| crystal | case | functional | remark | adsorption energy (negative if bound) [eV] |
|---|---|---|---|---|
| Si2Cl6/a-HfO2 with 6.7 surface OH groups per nm² | 0.84 intact molecules per nm² | r2SCAN+rVV10 | not checked against measurements; one small patch, and a learned potential made the glass; at best metastable, as a reacted form is lower in r2SCAN+rVV10 | -1.76 |
| GaMe3 adsorbed on α-cristobalite SiO2(101) with 4.9 F per nm² | 0.61 intact molecules per nm² | RPBE-D3//r2SCAN+rVV10 | not checked against measurements | -0.36 |